clean W(110), reaction HfCl4 → HfCl3* + Cl* at a full inhibitor layer of ethanol (bound by EtOH → C2H5O* + ½ H2; 6.7 per nm²), less one molecule per cell,, 1.48 nm² surface unit cell; optB88-vdW//r²SCAN+rVV10 (remark: not checked against measurements; from a constrained structure, not a true saddle; the inhibitors move aside, over an unknown barrier; the reference layer relaxed to a lower form; the top may be a constrained point on the way into the layer); energy of the transition state with respect to the separated reactants 0.19 eV; inhibitor-induced shift in transition-state energy (inhibited minus uninhibited surface, each at its best site) 2.63 eV
hydroxylated (0001) surface of wurtzite-type ZnO, bearing 5.6 bridging OH groups per square nanometre, reaction O-H* + SiH3(NiPr2) → O-SiH3* + HNiPr2 (first ligand exchange), surface cell area 1.08 nm²; rev-vdW-DF2//r²SCAN+rVV10 (remark: r2SCAN+rVV10 missed its lab check on barriers; a barrierless path may exist; the polar slab has an unscreened field); ETS − E(separated reactants) -1.04 eV; reverse barrier from the adsorbed products 0.08 eV
amorphous SiO2 with 4.1 OH per 100 Å² of surface, reaction [C4H9O3P]H* + MoF6 → [C4H9O3P]MoF5* + HF at a full inhibitor layer of butylphosphonic acid (bound by BuPO3H2 + OH* → PC4H10O3* + H2O; 3.4 per nm²), less one molecule per cell,, 1.45 nm² surface unit cell; HSE06-D3(BJ)//r²SCAN+rVV10 (remark: not checked against measurements; a higher saddle may lie on the way; from a constrained structure, not a true saddle; one patch of a glass that a learned potential made; the products lie above the transition state; the slab has a lower form; the top may be a constrained point on the way into the layer); energy of the transition state with respect to the separated reactants -0.02 eV
amorphous HfO2 with 6.7 OH per 100 Å² of surface, reaction Hf(NMe2)4 → HfC8H24N4(H)* (in which the surface's O-H bond parts, with what it took from the surface in brackets; Hf(NMe2)4 = tetrakis(dimethylamido)hafnium) at a full inhibitor layer of trichloro(propyl)silane (bound by Si(nPr)Cl3 + H* → SiC3H7Cl2* + HCl; 2.5 per nm²), 1.19 nm² surface unit cell; ωB97M-V//r²SCAN+rVV10 (remark: not checked against measurements; one patch of a glass that a learned potential made); energy of the transition state with respect to the separated reactants -0.44 eV; activation barrier from the adsorbed state 0.62 eV; inhibitor-induced shift in transition-state energy (inhibited minus uninhibited surface, each at its best site) 2.20 eV; reaction energy with the products still adsorbed, referenced to the separated reactants -0.77 eV
amorphous Al2O3 with 7.2 OH per nm², reaction O-H* + RuCpEt(CO)2 → O-Ru(C5H5)(CO)2* + C2H6 (RuCpEt(CO)2 = dicarbonyl(cyclopentadienyl)(ethyl)ruthenium), 1.11 nm² cell; HSE06-D3(BJ)//r²SCAN+rVV10 (remark: r2SCAN+rVV10 missed its lab check on barriers; one patch of a glass that a learned potential made; the saddle may be that of another motion; the slab has a lower form); energy of the transition state with respect to the separated reactants 0.79 eV
clean Mo(110), reaction MoO2(acac)2 → C10H13MoO6* + H* (by C-H scission; MoO2(acac)2 = bis(acetylacetonato)dioxomolybdenum) at a full inhibitor layer of butanethiol (bound by BuSH → C4H9S* + ½ H2; 5.9 per nm²), 1.54 nm² surface unit cell; rev-vdW-DF2//r²SCAN+rVV10 (remark: not checked against measurements; from a constrained structure, not a true saddle; the inhibitors move aside, over an unknown barrier); energy of the transition state with respect to the separated reactants 4.48 eV; activation barrier from the adsorbed state 5.16 eV; inhibitor-induced shift in transition-state energy (inhibited minus uninhibited surface, each at its best site) 10.31 eV
clean Cu(111), reaction HfCp(NMe2)3 → Hf(C5H5)(NMe2)2* + NMe2* (HfCp(NMe2)3 = (cyclopentadienyl)tris(dimethylamido)hafnium) at a full inhibitor layer of methanesulfonic acid (bound by MeSO3H → CH3SO3* + ½ H2; 5.4 per nm²), less one molecule per cell,, 1.48 nm² surface unit cell; r²SCAN+rVV10 (remark: not checked against measurements; an unconfirmed saddle; the inhibitors move aside, over an unknown barrier; the reference layer relaxed to a lower form); energy of the transition state with respect to the separated reactants 0.89 eV; activation barrier from the adsorbed state 1.75 eV; inhibitor-induced shift in transition-state energy (inhibited minus uninhibited surface, each at its best site) 1.66 eV
clean Ru(0001), reaction [C6H17N2Si]* + HfCp2Cl2 → Cl* + [C6H17N2Si]Hf(C5H5)2Cl* (HfCp2Cl2 = dichlorobis(cyclopentadienyl)hafnium) at a full inhibitor layer of bis(dimethylamino)dimethylsilane (bound by SiMe2(NMe2)2 → SiC6H17N2* + ½ H2; 1.9 per nm²), 1.57 nm² surface unit cell; rev-vdW-DF2//r²SCAN+rVV10 (remark: not checked against measurements; from a constrained structure, not a true saddle; the true top may be higher); energy of the transition state with respect to the separated reactants 1.50 eV; activation barrier from the adsorbed state 2.07 eV
clean TiN(100) surface, reaction Mo(PhEt)2 → Mo(PhEt)* + PhEt* (Mo(PhEt)2 = bis(ethylbenzene)molybdenum) at a full inhibitor layer of butanethiol (bound by BuSH → C4H9S* + ½ H2; 5.6 per nm²), less one molecule per cell,, 1.78 nm² surface unit cell; r²SCAN+rVV10 (remark: not checked against measurements; a structure isn't fully relaxed; from a constrained structure, not a true saddle; the inhibitors move aside, over an unknown barrier; the reference layer relaxed to a lower form); energy of the transition state with respect to the separated reactants 7.75 eV; inhibitor-induced shift in transition-state energy (inhibited minus uninhibited surface, each at its best site) 7.78 eV
NH2/NH-terminated amorphous Si3N4 (4.3 NH2/nm², 4.3 NH/nm²), reaction N-H* + HfCp(NMe2)3 → N-Hf(C5H5)(NMe2)2* + HNMe2 (HfCp(NMe2)3 = (cyclopentadienyl)tris(dimethylamido)hafnium) at a full inhibitor layer of butylamine (bound by BuNH2 → C4H11N*; 1.7 per nm²), less one molecule per cell,, 1.16 nm² surface unit cell; rev-vdW-DF2//r²SCAN+rVV10 (remark: not checked against measurements; its edge-sharing tetrahedra may be unusually reactive; one patch of a glass that a learned potential made; the slab has a lower form); energy of the transition state with respect to the separated reactants 0.02 eV; activation barrier from the adsorbed state 1.08 eV; inhibitor-induced shift in transition-state energy (inhibited minus uninhibited surface, each at its best site) 0.33 eV; reaction energy from the separated reactants to the separated products -0.70 eV
hydroxylated monoclinic ZrO2(-111), with 4.5 bridging OH per nm², reaction O-H* + Ru(tmm)(CO)3 → O-Ru(CO)3(tmm·H)* (Ru(tmm)(CO)3 = tricarbonyl(trimethylenemethane)ruthenium) at a full inhibitor layer of butylphosphonic acid (bound by BuPO3H2 + OH* → PC4H10O3* + H2O; 4.5 per nm²), 1.33 nm² cell; HSE06-D3(BJ)//r²SCAN+rVV10 (remark: not checked against measurements; a structure isn't fully relaxed; from a constrained structure, not a true saddle; other bonds change too; the reference layer relaxed to a lower form); energy of the transition state with respect to the separated reactants 6.70 eV; activation barrier from the adsorbed state 7.29 eV; inhibitor-induced shift in transition-state energy (inhibited minus uninhibited surface, each at its best site) 6.51 eV
Cu2O(100) model of the Cu native oxide, with 5.6 bridging OH sites per nm², reaction O-[C3H9Si]* + Ru(EtCp)2 → O-Ru(EtCp)* + [C3H9Si]EtCp (Ru(EtCp)2 = bis(ethylcyclopentadienyl)ruthenium) at a full inhibitor layer of (dimethylamino)trimethylsilane (bound by SiMe3(NMe2) + H* → SiC3H9* + C2H7N; 2.8 per nm²), less one molecule per cell,, 1.43 nm² surface unit cell; r²SCAN+rVV10 (remark: not checked against measurements; from a constrained structure, not a true saddle); energy of the transition state with respect to the separated reactants 4.24 eV; activation barrier from the adsorbed state 5.11 eV
amorphous hydrogenated silicon-rich nitride (SiN:H) with 13 atomic percent hydrogen (simulation cell Si52N56H16), reaction Si-N + NH3 → Si-NH2 + H-N of one molecule with one Si-N bond, representative scissile bond of 1.75 Å, attacked Si center 4-fold coordinated by N, departing N 3-fold by Si, angled 118° and 127° from that bond; r²SCAN on r²SCAN+rVV10 geometries (remark: barely checked against measurements; the glass is a bond-switching model; probably about 0.2 eV too low, to judge by coupled cluster on molecules; the attacked bond doesn't fully break; a higher saddle may lie on the way); TS energy (relative to the isolated molecule and bare glass) 2.85 eV; energy barrier relative to the most stable pre-reaction complex at the bond 3.20 eV
fluorosilicate glass (SiOF) with 7 atomic percent fluorine (model composition Si36F8O68), reaction Si-O + H2O → Si-OH + H-O of one molecule with one Si-O bond, lowest-lying among such bonds considered; PBE0-D3(BJ) on r²SCAN+rVV10 geometries (remark: barely checked against measurements; the glass is a bond-switching model; probably about 0.2 eV too low, to judge by coupled cluster on molecules); TS energy (relative to the isolated molecule and bare glass) 0.55 eV
disordered RuO2 layer on Ru(0001), with 3.8 OH per nm² (a model of ruthenium's native oxide), reaction O-H* + Hf(NMe2)4 → O-Hf(NMe2)3* + HNMe2 (Hf(NMe2)4 = tetrakis(dimethylamido)hafnium), 1.57 nm² surface unit cell; RPBE//r²SCAN+rVV10 (remark: r2SCAN+rVV10 missed its lab check on barriers; its electronic state is in doubt; one patch of a glass that a learned potential made); energy of the transition state with respect to the separated reactants -0.44 eV
Si44N62H26 supercell representing amorphous SiN:H with 20 at% H, reaction Si-N + NH3 → Si-NH2 + H-N of one molecule with one Si-N bond, at one 1.79 Å bond picked for a low transition state and for a low product, with the attacked Si bonded to 1 H and 3 N, and the leaving N to 1 H and 2 Si at angles of 109° and 136° to the bond; r²SCAN+rVV10 (remark: barely checked against measurements; the glass is a bond-switching model; probably about 0.2 eV too low, to judge by coupled cluster on molecules; includes a lasting rearrangement of the glass); TS energy (relative to the isolated molecule and bare glass) 0.16 eV